Calculations on the Σ59 (553)[1-10] symmetric tilt grain boundary in diamond-cubic Si with DFT-HSE06 (remark: from thin grains and few k-points, so it can be tenths of an eV off; the cell has a built-in field; may depend on the cell's size) yield a computed forbidden gap of 1.19 eV, a topmost occupied level with respect to the bulk VBM of -0.10 eV and a lowest unoccupied level minus the bulk CBM of -0.05 eV.